orthorhombic Ca3Al2Sb4 in No. 58 (temperature: 900, bands: hse06, carriers: holes, doping: 19) was studied in AMSET without the carriers' screening of phonons (r2SCAN's bands fitted to HSE06's, with spin-orbit coupling), where its μ_p at 900 K from AMSET equals 35 cm² V⁻¹ s⁻¹, its μ_h (AMSET, 900 K, second-best axis) equals 23 cm² V⁻¹ s⁻¹, its polar optical phonon (POP) fraction of intrinsic hole scattering at 900 K equals 98 %, its polar optical phonon scattering rate of holes in the pure crystal at 900 K equals 151.4 per ps, its AMSET-calculated mobility at 900 K for a hole concentration of 10¹⁹ cm⁻³ equals 31 cm² V⁻¹ s⁻¹ and its AMSET electrical conductivity at 900 K for a hole concentration of 10¹⁹ cm⁻³ equals 52 S/cm.

Within AMSET without the carriers' screening of phonons (r2SCAN's bands fitted to HSE06's, with spin-orbit coupling), trigonal TlCu3S2 in No. 164 (temperature: 900, bands: hse06, carriers: holes, doping: 19) is found to have a μ_p at 900 K from AMSET of 3 cm² V⁻¹ s⁻¹, a μ_h (AMSET, 900 K, second-best axis) of 4 cm² V⁻¹ s⁻¹, a polar optical phonon (POP) fraction of intrinsic hole scattering at 900 K of 98 %, a polar optical phonon scattering rate of holes in the pure crystal at 900 K of 622.0 per ps, an AMSET-calculated mobility at 900 K for a hole concentration of 10¹⁹ cm⁻³ of 3 cm² V⁻¹ s⁻¹ and an AMSET electrical conductivity at 900 K for a hole concentration of 10¹⁹ cm⁻³ of 4 S/cm.

Within AMSET without the carriers' screening of phonons (r2SCAN's bands fitted to HSE06's, with spin-orbit coupling), CuPt-ordered GaAs0.5P0.5 is found to have a μ_p at 900 K from AMSET of 58 cm² V⁻¹ s⁻¹, an AMSET power factor S²σ at optimal hole doping at 900 K of 50.3 μW/(cm K²), an AMSET thermopower at 900 K for 10¹⁹ cm⁻³ hole doping of 425 μV/K, a ZT_max (p-type, T = 900 K, κ_ph assumed) of 1.47, a μ_h (AMSET, 900 K, second-best axis) of 71 cm² V⁻¹ s⁻¹ and a polar optical phonon scattering rate of holes in the pure crystal at 900 K of 54.0 per ps.

Within AMSET without the carriers' screening of phonons (r2SCAN's bands fitted to HSE06's, with spin-orbit coupling), orthorhombic Cs4NbInP4 in No. 23 (temperature: 900, bands: hse06, carriers: holes, doping: 19) is found to have a μ_p at 900 K from AMSET of 1 cm² V⁻¹ s⁻¹, a μ_h (AMSET, 900 K, second-best axis) of 1 cm² V⁻¹ s⁻¹, a polar optical phonon (POP) fraction of intrinsic hole scattering at 900 K of 95 %, a polar optical phonon scattering rate of holes in the pure crystal at 900 K of 898.7 per ps, an AMSET-calculated mobility at 900 K for a hole concentration of 10¹⁹ cm⁻³ of 1 cm² V⁻¹ s⁻¹ and an AMSET electrical conductivity at 900 K for a hole concentration of 10¹⁹ cm⁻³ of 2 S/cm.